Formula; Symmetry; Functional; Result; measured
K3WS4; Pnma; HSE06 hybrid DFT; "computed smallest direct gap 0.96 eV; computed E_gap with SO coupling 0.95 eV"; -
Cu2InGaS4; I-42m, #121; HSE06 hybrid DFT; computed smallest direct gap 1.43 eV; -
Na4B2O5; C2/c; r2SCAN meta-GGA; computed smallest direct gap 4.10 eV; -
Ga6Al7Sb13; R3, #146; HSE06 hybrid DFT; "computed smallest direct gap 1.58 eV; computed E_gap with SO coupling 1.22 eV"; -
CuHg2GaS4; I-42m; HSE06 hybrid DFT; "computed smallest direct gap 1.03 eV; computed E_gap with SO coupling 1.02 eV"; -
Na3Mg4CdOF11; Pm, #6; HSE06 hybrid DFT; "computed smallest direct gap 4.70 eV; computed E_gap with SO coupling 4.69 eV"; -
niobia (Nb2O5); C2/m, #12; HSE06 hybrid DFT; computed smallest direct gap 4.09 eV; Nb2O5 (orthorhombic, Pbam): band gap 3.5 eV
Al8CO4N4; P1, #1; HSE06 hybrid DFT; computed smallest direct gap 4.94 eV; -